## amorphous indium-gallium oxide (2:1 In:Ga), O atom (bonded to 3 Ga at 1.81 to 2.00 Å), quenched sample no. 6, free of defects
r2SCAN with semicore states results
remark: such values missed their lab check; a learned potential made the glass
¹⁷O quadrupole coupling C_Q (eQV_zz/h): 5.34 MHz

## amorphous In-Ga-Zn oxide (In:Ga:Zn = 3:2:1), O atom (bonded to 2 In and 1 Ga at 1.84 to 2.16 Å), defect-free, quenched sample 4
LAK on r2SCAN geometries results
remark: such values missed their lab check; a learned potential made the glass
¹⁷O quadrupole coupling C_Q (eQV_zz/h): 3.42 MHz

## amorphous In-Ga oxide (In:Ga = 1:5), O atom (bonded to 2 In and 1 Ga; 2.67 Å from the defect) at an O vacancy holding two H (charge 0; as two H on metals; the missing O was bonded to 1 In and 2 Ga; nearest metals Ga at 1.6 Å, Ga at 2.1 Å, In at 2.4 Å, Ga at 3.2 Å and Ga at 3.6 Å)
r2SCAN meta-GGA results
remark: such values missed their lab check; a learned potential made the glass
¹⁷O quadrupole coupling C_Q (eQV_zz/h): 5.85 MHz
EFG tensor asymmetry: 0.45

## amorphous gallium-zinc oxide (2:1 Ga:Zn), O atom (bonded to 2 Ga and 1 Zn; 3.22 Å from the defect) at an O vacancy holding one H (charge +1; as H on metal; the missing O was bonded to 2 Ga and 1 Zn; nearest metals Ga at 1.8 Å, Zn at 2.1 Å, Ga at 2.7 Å, Ga at 3.6 Å and Ga at 3.6 Å)
HSE06 on r2SCAN geometries results
remark: such values missed their lab check; a learned potential made the glass
¹⁷O quadrupole coupling C_Q (eQV_zz/h): 4.40 MHz

## underdense amorphous InGaZnO4 of density 5.53 g/cm³, O atom (bonded to 1 In, 1 Ga and 1 Zn; to 1 In, 1 Ga and 2 Zn without the defect; 3.11 Å from the defect) at an O vacancy with one H 2.2 Å away (charge -1; as H on metal; the missing O was bonded to 2 In and 1 Ga; the metals nearest to the vacant site are In at 1.4 Å, In at 1.9 Å, Ga at 2.9 Å, Zn at 3.0 Å and Ga at 3.1 Å)
LAK on r2SCAN geometries results
remark: such values missed their lab check; a learned potential made the glass; it may ionize in a larger cell; metals trap two of the electrons, and in HSE06 such forms are almost never as stable as charge +1
¹⁷O quadrupole coupling C_Q (eQV_zz/h): 3.64 MHz

## amorphous In2O3, O atom (bonded to 4 In at 2.15 to 2.34 Å), defect-free, quenched sample 6
LAK on r2SCAN geometries results
remark: such values missed their lab check; a learned potential made the glass
¹⁷O quadrupole coupling C_Q (eQV_zz/h): 3.27 MHz

## amorphous gallium-zinc oxide (1:1 Ga:Zn), O atom (bonded to 1 Ga and 3 Zn; 3.60 Å from the defect) at interstitial H (charge -1; as a hydroxyl; nearest metals Zn at 2.2 Å, Ga at 2.5 Å, Zn at 2.5 Å, Zn at 2.7 Å and Ga at 3.0 Å)
HSE06 on r2SCAN geometries results
remark: such values missed their lab check; a learned potential made the glass; metals trap two of the electrons
¹⁷O quadrupole coupling C_Q (eQV_zz/h): 4.42 MHz

## amorphous In-Ga-Zn oxide (In:Ga:Zn = 1:2:1), O atom (bonded to 2 Ga and 1 Zn at 1.83 to 2.01 Å), defect-free, quenched sample 8
r2SCAN with semicore states results
remark: such values missed their lab check; a learned potential made the glass
¹⁷O quadrupole coupling C_Q (eQV_zz/h): 5.56 MHz

## a-Ga2O3, O atom (bonded to 3 Ga; 3.88 Å from the defect) at interstitial H (charge -1; as a hydroxyl; nearest metals Ga at 2.5 Å, Ga at 2.6 Å, Ga at 2.9 Å, Ga at 3.2 Å and Ga at 3.2 Å)
LAK on r2SCAN geometries results
remark: such values missed their lab check; a learned potential made the glass; it may ionize in a larger cell; metals trap two of the electrons
¹⁷O quadrupole coupling C_Q (eQV_zz/h): 3.52 MHz

## amorphous gallium-zinc oxide (5:1 Ga:Zn), O atom (bonded to 2 Ga and 1 Zn; 2.86 Å from the defect) at interstitial H (charge -1; as a hydroxyl; nearest metals Ga at 2.3 Å, Ga at 2.4 Å, Ga at 2.4 Å, Zn at 2.7 Å and Ga at 3.1 Å)
HSE06 on r2SCAN geometries results
remark: such values missed their lab check; a learned potential made the glass; metals trap two of the electrons; includes a lasting rearrangement of the glass
¹⁷O quadrupole coupling C_Q (eQV_zz/h): 5.51 MHz

## amorphous mixed oxide of indium, gallium and zinc in the atomic proportions 2:3:1, O atom (bonded to 1 In and 2 Ga; 3.92 Å from the defect) at interstitial H (charge -1; as H on metal; nearest metals In at 1.9 Å, In at 1.9 Å, In at 2.8 Å, Ga at 3.0 Å and Ga at 3.1 Å)
LAK on r2SCAN geometries results
remark: such values missed their lab check; a learned potential made the glass; usually not the lowest form at this charge; includes a lasting rearrangement of the glass
¹⁷O quadrupole coupling C_Q (eQV_zz/h): 5.31 MHz

## amorphous mixed oxide of indium, gallium and zinc in the atomic proportions 1:4:1, O atom (bonded to 3 Ga; 2.74 Å from the defect) at an O vacancy holding one H (charge -1; as H on metal; the missing O was bonded to 2 Ga and 1 Zn; nearest metals Zn at 1.6 Å, Ga at 1.7 Å, Ga at 1.9 Å, Ga at 3.2 Å and Ga at 3.2 Å)
r2SCAN meta-GGA results
remark: such values missed their lab check; a learned potential made the glass; metals trap two of the electrons, and in HSE06 such forms are almost never as stable as charge +1
¹⁷O quadrupole coupling C_Q (eQV_zz/h): 6.11 MHz
EFG tensor asymmetry: 0.39

## amorphous In-Zn oxide (In:Zn = 1:3), O atom (neighbours Zn at 1.84 Å (which has 3 O), Zn at 1.94 Å (4 O), Zn at 1.96 Å (4 O), Zn at 2.24 Å (4 O); 3.4 Å from the defect) at an O vacancy holding one H (charge +1; as H on metal; the missing O was bonded to 4 Zn; nearest metals Zn at 1.9 Å, Zn at 2.0 Å, Zn at 2.1 Å, Zn at 2.7 Å and Zn at 3.4 Å)
r2SCAN meta-GGA results
remark: such values missed their lab check; a learned potential made the glass
¹⁷O quadrupole coupling C_Q (eQV_zz/h): 2.94 MHz
EFG tensor asymmetry: 0.41

## amorphous In-Zn oxide (In:Zn = 1:1), O atom (bonded to 2 In and 1 Zn; to 3 In and 1 Zn without the defect; 3.99 Å from the defect) at an O vacancy (charge +2; the missing O was bonded to 3 In and 1 Zn; nearest metals Zn at 1.8 Å, In at 2.5 Å, In at 2.7 Å, In at 2.7 Å and Zn at 3.0 Å)
LAK on r2SCAN geometries results
remark: such values missed their lab check; a learned potential made the glass; includes a lasting rearrangement of the glass
¹⁷O quadrupole coupling C_Q (eQV_zz/h): 4.80 MHz

## amorphous indium-zinc oxide (5:1 In:Zn), O atom (of a hydroxyl; neighbours In at 2.19 Å (which has 5 O), In at 2.22 Å (6 O), In at 2.44 Å (6 O); H at 0.984 Å; 0.98 Å from the defect) at interstitial H (charge -1; as a hydroxyl; nearest metals In at 2.5 Å, In at 2.6 Å, In at 2.6 Å, In at 2.8 Å and In at 2.9 Å)
HSE06 on r2SCAN geometries results
remark: such values missed their lab check; a learned potential made the glass; it may ionize in a larger cell; metals trap two of the electrons, and in HSE06 such forms are almost never as stable as charge +1
¹⁷O quadrupole coupling C_Q (eQV_zz/h): -4.27 MHz
EFG tensor asymmetry: 0.45

## amorphous mixed oxide of indium, gallium and zinc in the atomic proportions 4:1:1, O atom (bonded to 2 In, 1 Ga and 1 Zn; 3.08 Å from the defect) at an O vacancy with one H 3.7 Å away (charge -1; as H on metal; the missing O was bonded to 4 In; the metals nearest to the vacant site are Ga at 1.7 Å, In at 1.7 Å, In at 1.8 Å, In at 3.2 Å and Zn at 3.6 Å)
HSE06 on r2SCAN geometries results
remark: such values missed their lab check; a learned potential made the glass; it may ionize in a larger cell; metals trap two of the electrons, and in HSE06 such forms are almost never as stable as charge +1; the sign means little, as η is near 1
¹⁷O quadrupole coupling C_Q (eQV_zz/h): 1.31 MHz

## amorphous In-Ga-Zn oxide (In:Ga:Zn = 5:1:3), O atom (bonded to 2 In, 1 Ga and 1 Zn; 2.94 Å from the defect) at interstitial H (charge -1; as a hydroxyl; nearest metals Zn at 2.5 Å, Zn at 2.8 Å, In at 2.8 Å, In at 2.8 Å and Zn at 2.8 Å)
HSE06 on r2SCAN geometries results
remark: such values missed their lab check; a learned potential made the glass; it may ionize in a larger cell; metals trap two of the electrons, and in HSE06 such forms are almost never as stable as charge +1; includes a lasting rearrangement of the glass
¹⁷O quadrupole coupling C_Q (eQV_zz/h): -2.11 MHz

## amorphous In-Zn oxide (In:Zn = 2:1), O atom (bonded to 2 In and 2 Zn; 2.93 Å from the defect) at interstitial H (charge +1; as a hydroxyl; nearest metals Zn at 2.3 Å, Zn at 2.4 Å, In at 2.7 Å, Zn at 2.9 Å and In at 2.9 Å)
r2SCAN meta-GGA results
remark: such values missed their lab check; a learned potential made the glass
¹⁷O quadrupole coupling C_Q (eQV_zz/h): 2.93 MHz
EFG tensor asymmetry: 0.30

## amorphous mixed oxide of indium, gallium and zinc in the atomic proportions 3:1:1, O atom (bonded to 4 Zn; 3.77 Å from the defect) at interstitial H (charge -1; as a hydroxyl; nearest metals In at 2.3 Å, Zn at 2.3 Å, Zn at 2.6 Å, In at 2.7 Å and In at 2.8 Å)
LAK on r2SCAN geometries results
remark: such values missed their lab check; a learned potential made the glass; it may ionize in a larger cell; metals trap two of the electrons, and in HSE06 such forms are almost never as stable as charge +1
¹⁷O quadrupole coupling C_Q (eQV_zz/h): 0.58 MHz

## amorphous indium-gallium oxide (1:2 In:Ga), O atom (bonded to 1 In and 2 Ga; 3.72 Å from the defect) at interstitial H (charge +1; as a hydroxyl; nearest metals Ga at 2.3 Å, Ga at 2.4 Å, In at 2.8 Å, Ga at 3.0 Å and Ga at 3.0 Å)
HSE06 on r2SCAN geometries results
remark: such values missed their lab check; a learned potential made the glass
¹⁷O quadrupole coupling C_Q (eQV_zz/h): 5.01 MHz

## amorphous indium-gallium oxide (3:1 In:Ga), O atom (bonded to 1 In and 2 Ga; 3.16 Å from the defect) at an O vacancy with one H 2.6 Å away (charge -1; as H on metal; the missing O was bonded to 3 In; the metals nearest to the vacant site are In at 1.6 Å, In at 2.2 Å, In at 2.5 Å, In at 2.8 Å and Ga at 3.0 Å)
HSE06 on r2SCAN geometries results
remark: such values missed their lab check; a learned potential made the glass; it may ionize in a larger cell; metals trap two of the electrons, and in HSE06 such forms are almost never as stable as charge +1
¹⁷O quadrupole coupling C_Q (eQV_zz/h): 6.25 MHz

## amorphous mixed oxide of indium, gallium and zinc in the atomic proportions 1:1:2, O atom (bonded to 1 In, 1 Ga and 1 Zn; 3.65 Å from the defect) at an O vacancy (charge +2; the missing O was bonded to 2 In and 1 Ga; nearest metals In at 2.3 Å, In at 2.3 Å, Ga at 3.2 Å, Ga at 3.3 Å and Ga at 3.3 Å)
r2SCAN meta-GGA results
remark: such values missed their lab check; a learned potential made the glass; includes a lasting rearrangement of the glass
¹⁷O quadrupole coupling C_Q (eQV_zz/h): 3.85 MHz
EFG tensor asymmetry: 0.37

## amorphous mixed oxide of indium, gallium and zinc in the atomic proportions 1:3:6, O atom (bonded to 1 In, 1 Ga and 1 Zn; 2.49 Å from the defect) at interstitial H (charge -1; as H on metal; nearest metals Zn at 1.6 Å, Zn at 1.8 Å, Ga at 2.5 Å, Zn at 3.1 Å and In at 3.2 Å)
LAK on r2SCAN geometries results
remark: such values missed their lab check; a learned potential made the glass; usually not the lowest form at this charge
¹⁷O quadrupole coupling C_Q (eQV_zz/h): 5.50 MHz

## amorphous Ga-Zn oxide (Ga:Zn = 1:5), O atom (bonded to 4 Zn at 1.84 to 2.09 Å), defect-free, quenched sample 5
r2SCAN with semicore states results
remark: such values missed their lab check; a learned potential made the glass
¹⁷O quadrupole coupling C_Q (eQV_zz/h): 0.93 MHz